First-principles data

With r²SCAN + T-matrix and Boltzmann transport, we obtain for a F interstitial (F_i) in bixbyite In2O3 in Ia-3 (charge -1, no free-carrier scattering) (remark: this method missed its lab check on dopants that give free carriers; the defect's scattering is probably a little low) a concentration of defects at which the phonon thermal conductivity at 300 K falls by 10% of 1.7e+20 per cm³.
Calculations on bare HfO2(001) (monoclinic, rearranged, 5.7 O replaced per nm², 2 Cl added per O removed) (1.05 nm² cell) with r²SCAN+rVV10 (remark: a rebuilt layer, which a real surface needn't reach) yield a vacuum level shift relative to the unmodified surface, referenced to the electrostatic potential deep in the slab of 0.42 eV.
With vdW-DF2, we obtain for CO2 adsorbed on bare TiN(100) (coverage 0.86 per nm², intact) (remark: the same calculation in r2SCAN+rVV10 missed its lab check) an E_ad (negative values indicate attraction to the surface) of -0.57 eV.
With harmonic transition-state theory on RPBE//rev-vdW-DF2, we obtain for the reaction Ru(cymene)(tmm)* → Ru(cyclo[C(CH(CH3)2)CHCHC(CH2)CHCH])(tmm)* + H* on Ru(0001) precovered with 5.0 H per nm² (1.59 nm² cell, cymene: p-cymene, tmm: trimethylenemethane) (remark: the search may have missed a lower arrangement of the layer; any barrier to entering the layer is left out; may be too fast, as any rise to the separated fragments isn't counted) a log10(s_r) at 300 °C, with s_r the reactive sticking coefficient without blocking by the layer of -18.0.
Calculations on cyclo-CH(SiH3)CHCHCHCH adsorbed on the Co/Si-terminated CoSi(100) surface with detailed balance with unit sticking on optB88-vdW//rev-vdW-DF2 (remark: the same calculation in rev-vdW-DF2 missed its lab check on binding energies; some starts fell apart, so it may be short-lived) yield a log10 of the thermal desorption rate constant k_des in s⁻¹ at 200 °C of -2.5, a log10 of the thermal desorption rate constant k_des in s⁻¹ at 300 °C of 1.1 and a log10 of the thermal desorption rate constant k_des in s⁻¹ at 400 °C of 3.7.
Calculations on the etch step (*Si)GeHF2 + HCl(g) → *SiH + GeHClF2(g) (HCl breaking the last Ge-Si back bond) on Si(111), with one H on each top Si atom (1.15 nm² cell) with rev-vdW-DF2//r²SCAN+rVV10 (remark: r2SCAN+rVV10 missed its lab check on barriers) yield an activation energy from the adsorbed state of 1.63 eV, a saddle-point energy relative to the separated-reactant asymptote of 1.36 eV and an energy barrier for the back reaction from the adsorbed product complex of 1.63 eV.
Calculations on an O atom (neighbours Ga at 1.83 Å (which has 5 O), Ga at 1.90 Å (5 O), In at 2.11 Å (4 O); 3.2 Å from the defect) at an O vacancy (charge +1; the missing O was bonded to 1 In and 3 Ga; nearest metals Ga at 2.1 Å, In at 2.1 Å, Ga at 2.2 Å, Ga at 2.4 Å and Ga at 3.2 Å) in a-InGaO (In:Ga = 1:2) with HSE06 on r²SCAN geometries (remark: not checked against measurements; a learned potential made the glass; it may ionize in a larger cell; this form is never the stable one in HSE06) yield a ¹⁷O isotropic hyperfine coupling constant of -85.0 MHz, a ¹⁷O hyperfine coupling A_xx (smallest-magnitude principal value) of -73.0 MHz, a principal value of A(¹⁷O) with the second-largest magnitude of -74.0 MHz and a ¹⁷O hyperfine principal value (largest in magnitude) of -108 MHz.
Calculations on the reaction O-H* + Hf(OtBu)4 → O-Hf(OtBu)3* + tBuOH (Hf(OtBu)4 = tetrakis(tert-butoxo)hafnium) at a full inhibitor layer of trimethoxy(propyl)silane (bound by Si(nPr)(OMe)3 + H* → SiC5H13O2* + CH4O; 2.8 per nm²), less one molecule per cell, on amorphous SiO2 with 4.1 OH per nm² (1.45 nm² cell, gas at 10 Pa) with transition-state theory on rev-vdW-DF2//r²SCAN+rVV10 (remark: not checked against measurements; crowded by its periodic images; one patch of a glass that a learned potential made; the slab has a lower form; with estimated vibrations) yield a base-10 logarithm of the per-site net rate in s⁻¹ at 150 °C, assuming no competing reactions of -21.4, a base-10 logarithm of the per-site net rate in s⁻¹ at 250 °C, assuming no competing reactions of -19.1 and a base-10 logarithm of the per-site net rate in s⁻¹ at 350 °C, assuming no competing reactions of -17.4.
Calculations on a Zn atom (neighbours O at 1.94, 1.97, 2.01 and 2.05 Å; nearest metal In at 2.96 Å; 4.77 Å from the defect) at an O vacancy (charge +1; the missing O was bonded to 1 In, 1 Ga and 1 Zn; nearest metals Ga at 2.0 Å, Zn at 2.0 Å, In at 2.9 Å, Ga at 3.1 Å and Ga at 3.2 Å) in amorphous indium gallium zinc oxide with an atomic ratio of In:Ga:Zn = 1:2:1 with DFT (r2SCAN) (remark: not checked against measurements; a learned potential made the glass; the isotropic part lacks core polarization; this form is never the stable one in HSE06) yield a Fermi contact term a_iso for ⁶⁷Zn of 12.6 MHz, a smallest-magnitude principal value of the ⁶⁷Zn hyperfine tensor of 11.8 MHz, an intermediate-magnitude principal component of the zinc-67 hyperfine interaction of 12.2 MHz and a largest-magnitude principal value of the ⁶⁷Zn hyperfine tensor of 13.8 MHz.
Calculations on a neutral Mg atom interacting with a neutral Mo atom in vacuum (lowest electronic state found) with scalar-relativistic r²SCAN yield an energy of the next electron configuration found above the lowest at 2 Å separation of 0.03 eV, an energy of the next electron configuration found above the lowest at 2.2 Å separation of 0.47 eV and an energy of the next electron configuration found above the lowest at 2.4 Å separation of 0.87 eV.
With DFT (r2SCAN), we obtain for the O vacancy in Pt(111)/m-HfO2(010)/Pt(111) (6.3 Å from the electrode's outer plane at interface 2, in the monoclinic HfO2, at a site bonded to 3 Hf, 9.4×10¹³ per cm²) (remark: one site in one model) an equilibrium defect charge state at the electrode's Fermi level of 2 e, a Bader electron transfer from the defect to the electrode of 0.89 and a shortest Hf–Hf interatomic distance across the vacancy of 3.71 Å.
Calculations on ZnCl2_ads on iridium (111) with rev-vdW-DF2 yield a closest Zn(ads)–Ir(surf) contact of 2.57 Å, a closest Cl(ads)–Ir(surf) contact of 2.51 Å and a d_Zn–Cl of the adsorbed species of 2.30 Å.